formula	symmetry	system	experimental value	method	result
silica	Cc	at 3 gigapascals	SiO2 (amorphous) at ambient pressure: transverse speed of sound 3.76 km/s; SiO2 (amorphous, fused quartz) at ambient pressure: longitudinal speed of sound 5.96 km/s; SiO2 (amorphous, silica glass) at ambient pressure: shear modulus 31.2 GPa; SiO2 (amorphous, vitreous silica) at ambient pressure: Young's modulus 72 GPa; SiO2 (amorphous, vitreous) at ambient pressure: Poisson's ratio 0.17 (298 K)	PBEsol	shear modulus (Hill average) 14.03 GPa; Young's modulus (Hill average) 36.88 GPa; Poisson's ratio (Hill average) 0.314; longitudinal speed of sound in a polycrystal 4.590 km/s; transverse speed of sound in a polycrystal 2.389 km/s
BaLiSb	P63/mmc	-	-	PET-OMAD-S (machine-learned potential)	shear modulus (Hill average) 23.40 GPa; Young's modulus (Hill average) 56.03 GPa; elastic constant C11 67.93 GPa; elastic constant C12 15.28 GPa; elastic constant C13 18.21 GPa; elastic constant C33 43.13 GPa
AlB2-type niobium diboride	P6/mmm	-	Young's modulus 630 GPa	PET-OMAD-S (machine-learned potential)	shear modulus (Hill average) 184.1 GPa; Young's modulus (Hill average) 444.4 GPa; elastic constant C11 523.2 GPa; elastic constant C12 99.28 GPa; elastic constant C13 175.4 GPa; elastic constant C33 344.5 GPa
L21 AlCu2Sc	-	-	-	PET-OMAD-S (machine-learned potential)	shear modulus (Hill average) 45.16 GPa; Young's modulus (Hill average) 118.8 GPa; elastic constant C11 142.0 GPa; elastic constant C12 89.67 GPa; elastic constant C44 65.07 GPa; Poisson's ratio (Hill average) 0.315
ordered BaMg2Sb0.5As1.5	Cm	-	-	PET-OMAD-S (machine-learned potential)	shear modulus (Hill average) 29.44 GPa; Young's modulus (Hill average) 71.77 GPa; highest zone-centre vibration of the computed cell 279.9 cm⁻¹; energy of mixing from BaMg2Sb2 and BaMg2As2 in the P-3m1 structure 11.74 meV/atom; Poisson's ratio (Hill average) 0.219; longitudinal speed of sound in a polycrystal 4.363 km/s
AlBN2	Pm	strained +1.8% in shear between [010] and [100]	-	rev-vdW-DF2	shear modulus (Hill average) 77.62 GPa; Young's modulus (Hill average) 195.9 GPa; energy relative to the unstrained cell 0.288 meV/atom; shear stress 0.535 GPa; Poisson's ratio (Hill average) 0.262
LiKTe	P4/nmm	-	-	PBEsol	shear modulus (Hill average) 12.69 GPa; Young's modulus (Hill average) 31.81 GPa; elastic constant C11 43.17 GPa; elastic constant C12 8.52 GPa; elastic constant C13 14.65 GPa
TlLiSe2	I-42d	-	-	PBEsol	shear modulus (Hill average) 11.29 GPa; Young's modulus (Hill average) 30.16 GPa; elastic constant C11 36.71 GPa; elastic constant C12 24.97 GPa; elastic constant C13 27.24 GPa